Computed values

A neutral Zn interstitial in LaAg4Zn8 [C2/m] (26-atom cell) was studied in DFT (PBEsol), where its max. displacement of host atoms equals 2.685 Å.
The Ge$_{\mathrm{N}}$ defect (5-fold site) in orthorhombic CsLi$_2$H$_6$N$_3$ [Cmcm, #63] (1 out of 12) was studied in PBEsol+SOC, where its theoretical HOMO-LUMO energy gap ΔE$_{HL}$ equals 0.756 eV.
Within PET-OMat-S (machine-learned potential), the Cd$_{\mathrm{Sc}}$ defect in rock-salt ScN (1 out of 27) is found to have a ΔE$_{sub}$ of 6.0 eV.
monoclinic Ti$_3$Se$_3$S$_2$Te [Cm, #8] was studied in vdW-DF-cx (remark: doubtful: it includes the strain energy of another functional's geometry), where its ΔE$_f$ equals -1.3 eV atom⁻¹.
orthorhombic Sn$_4$As$_3$S [Cmmm, #65] was studied in HSE06 hybrid DFT, where its density of states N(E) averaged over approximately E$_F$ ± 0.4 eV equals 0.361 states/eV per atom.
Within DFT (PBEsol), the (100) surface of RbMgAgTe2 [I-4m2] (9.0 Å film) is found to have a conduction band minimum below the vacuum level of 2.8 eV.
trigonal RbCrSe$_2$ [P$\bar{3}$m1, #164] was studied in HSEsol, where its magnetic moment equals 0.8 μ_B/atom.
Within HSE06 hybrid DFT, the Au$_{\mathrm{Rh}}$ defect in tetragonal IrRh$_2$Pt [P4/mmm, #123] (1 out of 16) is found to have a density of states N(E) averaged over approximately E$_F$ ± 0.4 eV of 0.847 states/eV per atom.
monoclinic K$_2$HgCl$_4$(0 1 0) surface [C2/m, #12] (6.2-Å-thick slab) was studied in DFT (PBEsol), where its VBM depth below vacuum equals 5.6 eV.
The neutral Se$_{\mathrm{S}}$ defect (next to 4 Cd) in triclinic Cd$_4$HgS$_2$Se$_3$ [P1, #1] (vs. pure elements, 30 atoms/cell) was studied in r2SCAN meta-GGA, where its ΔE$_f$ equals 0.1 eV.
Within r2SCAN meta-GGA, hexagonal CaZnOS(11$\bar{2}$0) surface [P6$_3$mc, #186] (9.3-Å-thick slab) is found to have a VBM depth below vacuum of 5.3 eV.
cubic Zr$_4$N [Pm$\bar{3}$m, #221] was studied in r2SCAN meta-GGA, where its density of states N(E) averaged over approximately E$_F$ ± 0.4 eV equals 0.804 states/eV per atom.
trigonal CsK$_2$At$_3$(11$\bar{2}$0) surface [P$\bar{3}$m1, #164] (10.4-Å-thick slab) was studied in MS-PBEl, where its VBM depth below vacuum equals 5.1 eV.
The neutral V$_{\mathrm{Al}}$ defect in monoclinic InGaAlP$_3$ [Cc, #9] (36-site supercell) was studied in DFT (PBEsol) (remark: doubtful), where its theoretical largest energy gap near the Fermi level equals 0.405 eV.
rhombohedral ordered InP$_{0.25}$Sb$_{0.75}$(11$\bar{2}$0) surface [R3m, #160] (11.2-Å-thick slab) was studied in HSE06 hybrid DFT, where its conduction band minimum below the vacuum level equals 3.9 eV.
Within WC, hexagonal MoRu$_2$Co [P$\bar{6}$m2, #187] (remark: doubtful: it includes the strain energy of another functional's geometry) is found to have a ΔE$_f$ of 0.1 eV atom⁻¹.
The S$_{\mathrm{O}}$ defect (site 2 of 2) in tetragonal LuGe$_2$TaO$_8$ [I$\bar{4}$, #82] (1 out of 16) was studied in DFT (PBEsol), where its ΔE$_{sub}$ equals 4.2 eV.
orthorhombic CrPd$_5$Au$_6$(0 0 1) surface [Immm, #71] (17.9-Å-thick slab) was studied in r2SCAN meta-GGA (remark: not the ground state), where its density of states N(E) averaged over approximately E$_F$ ± 0.2 eV equals 0.591 states/eV per atom, its near-E$_F$ spin polarization equals 30.40 % and its maximum spin magnetic moment on a single atom equals 3.805 μB.
tetragonal B$_2$NP [P$\bar{4}$m2, #115] was studied in r2SCAN meta-GGA, where its lattice parameter a equals 2.904 Å, its lattice constant c equals 8.169 Å, its density ρ equals 3.210 g/cm3, its mean nearest-neighbour distance equals 1.751 Å and its closest atom–atom distance equals 1.675 Å.
Within rigid-ion Morse (force field), cubic BaSrSnTiO$_6$ [F$\bar{4}$3m, #216] is found to have a Debye temperature from elastic constants of 537.4 K.
Within PBEsol+SOC, tetragonal K$_2$NiCl$_4$(0 0 1) surface [I4/mmm, #139] (15.0-Å-thick slab) (remark: doubtful: it includes the strain energy of another functional's geometry) is found to have a surface energy γ of 0.1 J m-2.
The Zn$_{\mathrm{Ga}}$ defect in tetragonal Ag$_2$GaAlO$_4$ [I$\bar{4}$, #82] (1 out of 4) was studied in r2SCANh, where its theoretical largest energy gap near the Fermi level equals 1.240 eV, its theoretical HOMO-LUMO energy gap ΔE$_{HL}$ equals 0.000 eV, its cell spin magnetic moment equals 1 μB and its maximum spin magnetic moment on a single atom equals 0.108 μB.
The neutral Mo$_{\mathrm{W}}$ defect (next to 6 Ag, 2 Ir and 4 W) in orthorhombic WMoIrAg [Pmm2, #25] (vs. pure elements, 32 atoms/cell) was studied in DFT (PBEsol), where its ΔE$_f$ equals -0.3 eV.
monoclinic LaLu$_5$Nb$_2$O$_{14}$ [C2/m, #12] was studied in DFT (PBEsol) (remark: doubtful: the cell and its end members may not have kept one structure), where its ΔH$_{mix}$ relative to La$_3$NbO$_7$ (Cmcm) and Lu$_3$NbO$_7$ (Cmcm) equals -23.26 meV atom⁻¹.